Computed values

[HSE06] O vacancy near the interface of orthorhombic HfO2(100) on amorphous SiO2, 1.9 Å into the amorphous SiO2 from interface 1, total charge 0, reaction: Si-Si + H2 → Si-H + H-Si (remark: one path at one site in one model; may include a change elsewhere in the stack; the products have a lower arrangement; not checked against measurements): energy of the reaction-path end point relative to the neutral site and H2 at infinite separation = 0.60 eV